Calculated properties

Task: estimate the r2SCAN result for CaTiIr2Ge (I-4m2).
Answer: n(Ge 4p) per atom summed over filled states 3.0 and Ge 4p-band center vs. EF (occupied states) -4.21 eV

Task: estimate the r2SCAN result for CaScRh4 (F-43m).
Answer: Im ε_inter at ħω = 0.5 eV 50, Im ε_inter at ħω = 0.75 eV 59, Im ε_inter at ħω = 1 eV 60, Im ε_inter at ħω = 1.25 eV 52, Im ε_inter at ħω = 1.5 eV 56 and Im ε_inter at ħω = 2 eV 24

Q: What does r2SCAN give for TiCrB4 (Immm)?
A: The density of states at the Fermi energy is 0.19 per eV per atom.

Q: What does r2SCAN give for TbIrIn (P-62m)?
A: The enthalpy of formation is -0.82 eV per atom.

Task: estimate the r2SCAN shifted to the HSE06 gap result for Ba2NpZrO6 (C2/m).
Answer: long-wavelength refractive index 2.00, electronic dielectric constant 4.02, index of refraction at 589 nm 2.04, zero-frequency electronic birefringence Δn(0) 0.016, double refraction for 589 nm light 0.017 and Abbe number (νd) 35

Q: What does HSE06 give for Ca2MnI6 (R-3)?
A: The calculated bandgap energy is 4.21 eV.

Task: estimate the r2SCAN+U result for CsCu3Zn2V2O10Cl (C2).
Answer: enthalpy of formation -1.73 eV per atom

Q: What does r2SCAN+rVV10 shifted to the HSE06 gap give for C3H10NI (P21/m)?
A: The long-wavelength refractive index is 1.70, the electronic dielectric constant is 2.91, the index of refraction at 589 nm is 1.73, the zero-frequency electronic birefringence Δn(0) is 0.045, the double refraction for 589 nm light is 0.049 and the Abbe number (νd) is 34.

Task: estimate the r2SCAN result for Hf6CoZn5 (Immm).
Answer: maximum sphere-projected spin moment 1.73 Bohr magnetons

Task: estimate the r2SCAN result for HgWO4 (mercury tungstate) (C2/c).
Answer: main component Vzz of the EFG tensor at W -15.9 ×10²¹ V/m² and (Vxx − Vyy)/Vzz at the W site 0.82

Q: What does r2SCAN give for Ba2In2Sn3 (C2/m)?
A: The 46 component of the elastic stiffness tensor in Voigt notation is -4.6 GPa.

Q: What does r2SCAN+rVV10 give for YSb3 (Pmm2)?
A: The cell volume per atom is 30.1 Å³/atom.